Simulation summary

At the PBEsol level, a neutral F vacancy (V_F) (next to 1 Ni) in orthorhombic F4K2Ni [Fmmm, orthorhombic] (periodic cell with 28 atoms) shows a net spin magnetic moment per cell of 0.999 Bohr magnetons and a highest spin moment of any atom of 1.575 Bohr magnetons.